ZrTiSn2S8 (P2/m), tellurium incorporated on the sulfur sublattice (next to 2 Sn and 1 Zr), 1 in 16 by rVV10 => electronic density of states near the Fermi level (within about 0.4 eV) 0.284 states/eV per atom
Pd9Sn2Bi (P4/mmm) by DFT-PBEsol => electronic density of states near the Fermi level (within about 0.4 eV) 0.349 states/eV per atom